crystal  space group  system  functional  remark  result
orthorhombic elemental chlorine (Cl)  Pbca, no. 61  -  HSE06+D3  -  calculated band gap 4.13 eV
As2Se3  -  sheet, +1.2% biaxial strain in its plane  PBEsol  without LO-TO splitting  maximum zone-center phonon frequency (no LO-TO splitting) 256 cm^-1
NpRu2Si2  I4/mmm  -  optB86b-vdW+SOC  -  magnetic moment per atom 0.56 μ_B/atom
cubic Ga1 Mn1 Rh2  Fm-3m, no. 225  -  PBEsol  -  elastic stiffness constant C12 171.6 GPa; elastic stiffness constant C44 128.1 GPa; maximum local spin moment 3.370 μB; VRH Poisson's ratio 0.302; aggregate compressional wave velocity VP 5.814 km s⁻¹; speed of sound (shear waves, polycrystal) 3.098 km s⁻¹
monoclinic Cl6 In1 Y1  C2/c, no. 15  -  r²SCAN+rVV10  -  enthalpy of formation -2.05 eV per atom
C14H20AuF12N2O2  P2/c  -  SevenNet-l3i5+D3(BJ) (machine-learned potential)  -  enthalpy of formation -0.69 eV per atom
orthorhombic Cu1 Fe3 Ni7 Pt1  Pmmm, no. 47  -  LDA  -  calculated band gap 0.00 eV
rhombohedral Cd1 Cr2 Ge1 O6  R3, no. 146  -  r²SCAN  -  volume per atom 10.4 A^3/atom
scheelite strontium tungsten oxide  -  -3.6% (110) biaxial strain, out-of-plane dimension fixed  PBEsol  -  average in-plane stress (σxx + σyy)/2 (tensile > 0) -7.077 GPa
A15 Nb3Au  -  -  AM05  -  density of electronic states g(E) within roughly 0.2 eV on either side of the Fermi level 1.484 states/eV per atom
orthorhombic Al2 As1 In3 N4  Imm2, no. 44  -  PBEsol  -  volume per atom 15.3 A^3/atom
tetragonal C1 Si5 Sn2  I-4, no. 82  under biaxial strain of +3.6% in the (001) plane  r²SCAN  -  volume per atom 20.6 A^3/atom
hexagonal Ga1 In2 Mg3 Sr3  P-62m, no. 189  fixed Ca3Mg3In2Ga cell  r²SCAN  doubtful  density of electronic states g(E) within roughly 0.2 eV on either side of the Fermi level 0.558 states/eV per atom
HfCoSi  Pnma  -1% biaxial strain in the (010) plane  r²SCAN  -  volume per atom 14.0 A^3/atom
orthorhombic C1 Cl1 N1  Pmmn, no. 59  1.5 GPa  LDA  -  calculated band gap 5.08 eV
Mo3TaSe4Te4  Pm  -  rMS-RPBEl  doubtful: it includes the strain energy of another functional's geometry  enthalpy of formation -0.44 eV per atom